Simulation summary

PBEsol run on Pb₄SSe₂Te (C2/m), (100)-oriented surface, 21.3 Å thick film finished: electron affinity = 4.58 eV